DFT results

| compound | symmetry | system | method | remark | result |
|---|---|---|---|---|---|
| HfO2 | Pca21 | C on O's site next to Zr on Hf's site, charge +1, spin 1/2, on the O site with 4 Hf at a mean 2.18 Å, about C1 symmetry, nucleus: Hf with 7 O at 2.03 to 2.25 Å, 4.51 Å from the atom with the most spin | HSE06 | the electron may be partly the host's own; the isotropic part lacks core polarization | smallest-magnitude principal value of the ¹⁷⁷Hf hyperfine tensor 11.0 MHz; ¹⁷⁷Hf HFC principal value Aii (second largest in magnitude) 11.1 MHz; principal component of A(¹⁷⁷Hf) with the largest absolute value 14.1 MHz |
| B diffusion along the coincidence interface of Ir(111) with Ti-terminated TiN(111) | - | matched at 16:13 surface cells, rotated by 13.9°, TiN strained by 0.8% and 0.8% | RPBE | the same calculation in r2SCAN missed its lab check; an idealized interface | segregation energy referenced to the solute's lowest-energy site in bulk Ir (negative values favor segregation) -0.76 eV |
| β-Si₃N₄ | - | complex formed by a Ge substitutional on Si and H in an interstitial position (Ge_Si–Hᵢ), net spin 1 μB at charge -2 and 0 μB at charge -3, in a metastable form at charge -2 | HISS | it has rearranged away from the named sites; one charge is never the lowest (negative U); the pair isn't bound at some charges; such barriers missed their lab check, and real ones can be far lower | classical barrier to electron trapping by the defect in charge state -2, from configuration-coordinate curves 0.01 eV; Marcus-theory energy barrier to electron capture, initial charge -2 0.00 eV; Marcus barrier for valence-band hole capture by the -3 charge state 1.96 eV |
| anatase TiO₂(001) with a terminal hydroxyl coverage of 4.7 OH/nm² | - | reaction OH* + H2S → SH* + H2O (surface group's replacement), 1.28 nm² cell | HSE06-D3(BJ)//r2SCAN+rVV10 | not checked against measurements | adsorption energy prior to reaction, negative for binding -0.51 eV; reaction energy from separated reactants to separated products 0.51 eV; overall reaction energy at the best site found, separated reactants to separated products 0.33 eV; energy of reaction from isolated reactants to adsorbed products, before any product desorbs 0.04 eV; ΔE_des of the gaseous product 0.47 eV |
| β-Ga₂O₃:Ti (C2/m, [Ti] = 6.3×10²⁰ cm⁻³, on 1.67% of Ga sites) | - | periodic array of neutral dopants, site beside 6 O, at the undoped r2SCAN lattice, no spin-orbit coupling | LAK on r2SCAN geometries | not checked against measurements; dopant states pin the Fermi level, so the carrier count is an estimate | net magnetisation per impurity atom 0.93 μ_B; magnetisation projected onto the Ti atom 0.81 μ_B; moment carried by the atoms neighbouring titanium -0.03 μ_B |
| K atom inserted into amorphous Hf₄₁Si₁₁N₄₈ | - | relaxed from the largest voids, mean over sites | r2SCAN | a learned potential made the glass | K Bader charge at the local minimum 0.68 e; VB(K), relaxed site 15.0 Å^3; μ(K) at the equilibrium site 0 μ_B; nearest-neighbour distance from K at its equilibrium position 2.52 angstrom |
| N1 Nb2 | P3̄1m | Cl in an interstitial position (Clᵢ), another low site, Cl next to 6 Nb and 1 N, host N displaced off the lattice sites, 2.07 Å from the nearest ideal Nb site | r2SCAN | rough, from a coarse k-mesh | defect relaxation volume 13.9 Å^3 |
| one ruthenium atom incorporated on the nickel sublattice of NiAl at 4.3 Å below the aluminum-terminated (100) face | - | - | RPBE on rescaled rev-vdW-DF2 geometries | the same calculation in rev-vdW-DF2 missed its lab check on pure metals; the clean slab may be magnetic | E_f(Ru_Ni) vs. solid Ru and FM bulk Ni -0.04 eV |